Compound  Space group  System  Functional  Result
Y3VO6  R3  -  DFT (r2SCAN)  volumetric mass density 5.202 g/cm³; ⟨dNN⟩ 2.106 angstrom; lattice constant a 5.611 angstrom; c-axis lattice parameter 14.53 angstrom; avg. NN distance at the V site (6 neighbors) 2.058 angstrom
BaSnCl4  P4/mmm  -  hybrid DFT (HSE06)  single-crystal elastic constant C33 65.19 GPa; single-crystal elastic constant C44 4.65 GPa; ν_VRH 0.370; polycrystalline P-wave velocity 3.661 km/s; polycrystalline transverse sound velocity 1.660 km/s; ΘD (elastic) 179.0 K
Al5GaPN2Sb3  Cm  -  SevenNet-0 (machine-learned potential)  Hill-averaged shear modulus GH 17.96 GPa; polycrystalline Young's modulus (Hill) 49.25 GPa; ν_VRH 0.371; polycrystalline P-wave velocity 4.518 km/s; polycrystalline transverse sound velocity 2.048 km/s; ΘD (elastic) 251.9 K
TiPt8  I4/mmm  +0.5% strain applied along the [001] axis  EAM (force field)  ΔE vs. the undeformed cell 0.147 meV/atom; uniaxial tensile stress (negative in compression) 0.591 GPa
VSn4Te10  P-3m1  -2% strain applied along the [11-20] axis  rVV10  average strain perpendicular to the loading direction 1.134 %
MnCo7  Im-3m  -  DFT (PBEsol)  formation energy per atom 0.10 eV/atom
Sr4AuAg3  Pmm2  -  DFT (r2SCAN)  density of states within about 0.2 eV of the Fermi energy 0.601 states/eV per atom
ZnSb2O6  C2/m  at a pressure of 15 GPa  hybrid DFT (HSE06)  conduction-band effective mass 0.28 m₀